With r2SCAN, we obtain for Ba7Ir(BO3)6 (R-3) a bulk over shear modulus of 2.36, a longitudinal sound speed of 4.60 km/s, a transverse sound speed of 2.39 km/s, a mean sound speed of 2.68 km/s, a Debye temperature of 326 K and a minimum lattice thermal conductivity of 0.87 W/(m K).
Calculations on YPtGe (No. 62) with r2SCAN (remark: metallic, and in good metals electrons carry most of the heat) yield a bulk over shear modulus of 2.18, a longitudinal sound speed of 4.55 km/s, a transverse sound speed of 2.43 km/s, a mean sound speed of 2.71 km/s, a Debye temperature of 301 K and a minimum lattice thermal conductivity of 0.73 W/(m K).
With r²SCAN+U, we obtain for Zn2Ni11O13 (No. 71) a bulk over shear modulus of 2.06, a longitudinal sound speed of 7.12 km/s, a transverse sound speed of 3.87 km/s, a mean sound speed of 4.32 km/s, a Debye temperature of 612 K and a minimum lattice thermal conductivity of 1.9 W/(m K).
Calculations on YScPt2 (No. 11) with r2SCAN (remark: metallic, and in good metals electrons carry most of the heat) yield a bulk over shear modulus of 3.01, a longitudinal sound speed of 3.85 km/s, a transverse sound speed of 1.85 km/s, a mean sound speed of 2.08 km/s, a Debye temperature of 228 K and a minimum lattice thermal conductivity of 0.57 W/(m K).
Calculations on LaY2Co2B2N3 (No. 139) with r2SCAN (remark: metallic, and in good metals electrons carry most of the heat) yield a bulk over shear modulus of 1.89, a longitudinal sound speed of 6.83 km/s, a transverse sound speed of 3.80 km/s, a mean sound speed of 4.23 km/s, a Debye temperature of 540 K and a minimum lattice thermal conductivity of 1.5 W/(m K).
Calculations on Y3Ni13B2 (P6/mmm) with r2SCAN (remark: metallic, and in good metals electrons carry most of the heat) yield a bulk over shear modulus of 2.05, a longitudinal sound speed of 6.01 km/s, a transverse sound speed of 3.27 km/s, a mean sound speed of 3.65 km/s, a Debye temperature of 467 K and a minimum lattice thermal conductivity of 1.3 W/(m K). Experimentally, it has a Debye temperature of 374 K (from data over 0.3-300 K).
Calculations on CuGeTeO6 (No. 15) with r2SCAN yield a bulk over shear modulus of 2.62, a longitudinal sound speed of 5.57 km/s, a transverse sound speed of 2.80 km/s, a mean sound speed of 3.14 km/s, a Debye temperature of 422 K and a minimum lattice thermal conductivity of 1.3 W/(m K).
With r2SCAN, we obtain for Sr2B5O9(OH)·H2O (No. 1) a bulk over shear modulus of 1.63, a longitudinal sound speed of 6.41 km/s, a transverse sound speed of 3.73 km/s, a mean sound speed of 4.13 km/s, a Debye temperature of 571 K and a minimum lattice thermal conductivity of 1.7 W/(m K).
Calculations on C10H7Br3N2O (No. 2) with r²SCAN+rVV10 yield a bulk over shear modulus of 2.22, a longitudinal sound speed of 2.97 km/s, a transverse sound speed of 1.58 km/s, a mean sound speed of 1.76 km/s, a Debye temperature of 227 K and a minimum lattice thermal conductivity of 0.64 W/(m K).
With r2SCAN, we obtain for Mg2Ir5B2As (No. 127) (remark: metallic, and in good metals electrons carry most of the heat) a bulk over shear modulus of 2.35, a longitudinal sound speed of 5.07 km/s, a transverse sound speed of 2.64 km/s, a mean sound speed of 2.95 km/s, a Debye temperature of 373 K and a minimum lattice thermal conductivity of 1.0 W/(m K).
Calculations on NpI3 (No. 63) with r²SCAN+rVV10 yield a bulk over shear modulus of 1.67, a longitudinal sound speed of 2.35 km/s, a transverse sound speed of 1.36 km/s, a mean sound speed of 1.51 km/s, a Debye temperature of 134 K and a minimum lattice thermal conductivity of 0.25 W/(m K).
Calculations on GeVTe6 (No. 12) with r²SCAN+rVV10 yield a bulk over shear modulus of 1.61, a longitudinal sound speed of 2.71 km/s, a transverse sound speed of 1.58 km/s, a mean sound speed of 1.75 km/s, a Debye temperature of 169 K and a minimum lattice thermal conductivity of 0.34 W/(m K).
With r2SCAN, we obtain for Hf5ZnIn4 (P4/mmm) (remark: metallic, and in good metals electrons carry most of the heat) a bulk over shear modulus of 1.92, a longitudinal sound speed of 4.01 km/s, a transverse sound speed of 2.23 km/s, a mean sound speed of 2.48 km/s, a Debye temperature of 269 K and a minimum lattice thermal conductivity of 0.63 W/(m K).
Calculations on Pd6In2B (No. 123) with r2SCAN (remark: metallic, and in good metals electrons carry most of the heat) yield a bulk over shear modulus of 3.98, a longitudinal sound speed of 4.45 km/s, a transverse sound speed of 1.93 km/s, a mean sound speed of 2.18 km/s, a Debye temperature of 261 K and a minimum lattice thermal conductivity of 0.75 W/(m K).
Calculations on Co2Ga (Pnma) with r2SCAN (remark: metallic, and in good metals electrons carry most of the heat) yield a bulk over shear modulus of 2.40, a longitudinal sound speed of 5.40 km/s, a transverse sound speed of 2.79 km/s, a mean sound speed of 3.13 km/s, a Debye temperature of 408 K and a minimum lattice thermal conductivity of 1.2 W/(m K).
Calculations on hexagonal Laves phase LuRe2 with r2SCAN (remark: metallic, and in good metals electrons carry most of the heat) yield a bulk over shear modulus of 3.18, a longitudinal sound speed of 4.37 km/s, a transverse sound speed of 2.06 km/s, a mean sound speed of 2.32 km/s, a Debye temperature of 264 K and a minimum lattice thermal conductivity of 0.69 W/(m K).
With r2SCAN, we obtain for La2TiIr4Ge3 (P-4m2) (remark: metallic, and in good metals electrons carry most of the heat) a bulk over shear modulus of 2.86, a longitudinal sound speed of 4.49 km/s, a transverse sound speed of 2.19 km/s, a mean sound speed of 2.46 km/s, a Debye temperature of 275 K and a minimum lattice thermal conductivity of 0.70 W/(m K).
Calculations on FePd4Au3 (P4/mmm) with r2SCAN (remark: metallic, and in good metals electrons carry most of the heat) yield a bulk over shear modulus of 3.78, a longitudinal sound speed of 4.03 km/s, a transverse sound speed of 1.78 km/s, a mean sound speed of 2.01 km/s, a Debye temperature of 240 K and a minimum lattice thermal conductivity of 0.68 W/(m K).
Calculations on Zr3AlC (Pm-3m) with r2SCAN (remark: metallic, and in good metals electrons carry most of the heat) yield a bulk over shear modulus of 1.67, a longitudinal sound speed of 6.74 km/s, a transverse sound speed of 3.89 km/s, a mean sound speed of 4.31 km/s, a Debye temperature of 486 K and a minimum lattice thermal conductivity of 1.2 W/(m K).
With r²SCAN+rVV10, we obtain for BaTbAgTe3 (Cmcm) a bulk over shear modulus of 1.96, a longitudinal sound speed of 3.17 km/s, a transverse sound speed of 1.75 km/s, a mean sound speed of 1.95 km/s, a Debye temperature of 182 K and a minimum lattice thermal conductivity of 0.37 W/(m K).
Calculations on Ca2NiSbO6 (P-1) with r²SCAN+U yield a bulk over shear modulus of 1.90, a longitudinal sound speed of 7.01 km/s, a transverse sound speed of 3.90 km/s, a mean sound speed of 4.34 km/s, a Debye temperature of 574 K and a minimum lattice thermal conductivity of 1.6 W/(m K).
With r2SCAN, we obtain for CaRu4As12 (No. 204) (remark: metallic, and in good metals electrons carry most of the heat) a bulk over shear modulus of 1.82, a longitudinal sound speed of 5.67 km/s, a transverse sound speed of 3.19 km/s, a mean sound speed of 3.55 km/s, a Debye temperature of 401 K and a minimum lattice thermal conductivity of 0.97 W/(m K).
Calculations on TlGeI3 (No. 62) with r²SCAN+rVV10 yield a bulk over shear modulus of 2.07, a longitudinal sound speed of 2.43 km/s, a transverse sound speed of 1.32 km/s, a mean sound speed of 1.47 km/s, a Debye temperature of 133 K and a minimum lattice thermal conductivity of 0.26 W/(m K).
With r²SCAN+U, we obtain for Ba2NiTe3O12 (No. 166) a bulk over shear modulus of 1.79, a longitudinal sound speed of 5.25 km/s, a transverse sound speed of 2.97 km/s, a mean sound speed of 3.30 km/s, a Debye temperature of 404 K and a minimum lattice thermal conductivity of 1.1 W/(m K).
Calculations on Cr6GaAl (Pm-3) with r2SCAN (remark: metallic, and in good metals electrons carry most of the heat) yield a bulk over shear modulus of 1.27, a longitudinal sound speed of 5.60 km/s, a transverse sound speed of 3.47 km/s, a mean sound speed of 3.83 km/s, a Debye temperature of 468 K and a minimum lattice thermal conductivity of 1.2 W/(m K).
With r2SCAN, we obtain for Ba8Ag2Zn (No. 12) (remark: metallic, and in good metals electrons carry most of the heat) a bulk over shear modulus of 1.92, a longitudinal sound speed of 2.13 km/s, a transverse sound speed of 1.18 km/s, a mean sound speed of 1.32 km/s, a Debye temperature of 110 K and a minimum lattice thermal conductivity of 0.20 W/(m K).
Calculations on Y5Se2S5 (C2/m) with r2SCAN (remark: metallic, and in good metals electrons carry most of the heat) yield a bulk over shear modulus of 2.07, a longitudinal sound speed of 5.33 km/s, a transverse sound speed of 2.89 km/s, a mean sound speed of 3.22 km/s, a Debye temperature of 333 K and a minimum lattice thermal conductivity of 0.75 W/(m K).
With r2SCAN, we obtain for Nb3V3B4 (No. 38) (remark: metallic, and in good metals electrons carry most of the heat) a bulk over shear modulus of 1.34, a longitudinal sound speed of 8.56 km/s, a transverse sound speed of 5.24 km/s, a mean sound speed of 5.79 km/s, a Debye temperature of 768 K and a minimum lattice thermal conductivity of 2.1 W/(m K).
With r²SCAN+rVV10, we obtain for Cd2Sn2SbP3 (No. 5) a bulk over shear modulus of 2.19, a longitudinal sound speed of 4.33 km/s, a transverse sound speed of 2.31 km/s, a mean sound speed of 2.58 km/s, a Debye temperature of 255 K and a minimum lattice thermal conductivity of 0.55 W/(m K).
Calculations on LaY3Mg4 (P4/mmm) with r2SCAN (remark: metallic, and in good metals electrons carry most of the heat) yield a bulk over shear modulus of 1.93, a longitudinal sound speed of 4.30 km/s, a transverse sound speed of 2.38 km/s, a mean sound speed of 2.65 km/s, a Debye temperature of 258 K and a minimum lattice thermal conductivity of 0.54 W/(m K).
Calculations on AgCuIn2S4 (No. 121) with r2SCAN yield a bulk over shear modulus of 3.21, a longitudinal sound speed of 4.44 km/s, a transverse sound speed of 2.08 km/s, a mean sound speed of 2.35 km/s, a Debye temperature of 246 K and a minimum lattice thermal conductivity of 0.60 W/(m K).
With r2SCAN, we obtain for CaScRh (No. 129) (remark: metallic, and in good metals electrons carry most of the heat) a bulk over shear modulus of 2.48, a longitudinal sound speed of 4.45 km/s, a transverse sound speed of 2.28 km/s, a mean sound speed of 2.55 km/s, a Debye temperature of 265 K and a minimum lattice thermal conductivity of 0.61 W/(m K).